Calculated properties

Q: What does MS-PBEl give for Mg2Pt4B (Cmmm) (ε_biax = -3% in the (001) plane)?
A: The calculated energy band gap is 0.00 eV.

Task: estimate the GLLB-SC result for cubic spinel CdIn2O4 (at a pressure of 12 GPa).
Answer: calculated energy band gap 3.11 eV